Simulation summary

Ca2Al2Ga2SnGe [Cmmm], 1 + 1 superlattice by r2SCAN+D3(BJ) (remark: doubtful: it includes the strain energy of another functional's geometry) => ΔEf -0.24 eV per atom
AgPtCu2 [P2/c, #13], (4,4) superlattice by mBEEF (remark: doubtful: it includes the strain energy of another functional's geometry) => ΔEf -0.02 eV per atom
BaHgGe [P63/mmc] by r2SCAN-L (remark: doubtful: it includes the strain energy of another functional's geometry) => ΔEf -0.55 eV per atom
Sr2MgH6 [P-3m1, #164] by PBEsol => ΔEf -0.49 eV per atom
NbVRu4Zn2 [P4/mmm, #123], (1,1) superlattice by r2SCAN => ΔEf -0.30 eV per atom
Sr3Pb3Sn2O2 [R-3m, #166], (2,2) superlattice by r2SCAN => ΔEf -1.03 eV per atom
BaSrLa2N2O2 [R3m], 2 + 2 superlattice by r2SCAN => ΔEf -2.22 eV per atom
Ta3Ti3WIr5 [Cmmm, #65], (2,2) superlattice by PBEsol => ΔEf -0.59 eV per atom
rock-salt VN [Fm-3m] by RPA@r2SCAN => ΔEf -1.05 eV per atom; vs measured: formation enthalpy = -217.2 kJ/mol (298 K)
Ta4InGa [C2/m, #12] by PET-OMat-S (machine-learned potential) => ΔEf 0.02 eV per atom
MnPd2Pt2Ni3 [I4mm], 1 + 1 superlattice by PET-OMat-S (machine-learned potential) => ΔEf -0.14 eV per atom
Y2Pt2NiPdIn2 [P3m1, #156], (1,1) superlattice by LDA (remark: doubtful: it includes the strain energy of another functional's geometry) => ΔEf -0.81 eV per atom